HgAl2S4 (I-4), element: S, hole: whole by r2SCAN, with a whole hole -> position of the first maximum in the first derivative of the full-core-hole S K-edge XAS spectrum 2470.8 eV, photon energy of the first S K-edge NEXAFS peak (FCH) 2473.0 eV, σ_abs at the first S K-edge XAS peak (FCH) 0.158 Mb, energy of the strongest S K-edge peak (full core hole) 2473.0 eV
Ga5As3S3 (Pmm2), element: S, hole: whole by r2SCAN, with a whole hole -> position of the first maximum in the first derivative of the full-core-hole S K-edge XAS spectrum 2471.2 eV, photon energy of the first S K-edge NEXAFS peak (FCH) 2471.8 eV, σ_abs at the first S K-edge XAS peak (FCH) 0.164 Mb, energy of the strongest S K-edge peak (full core hole) 2471.8 eV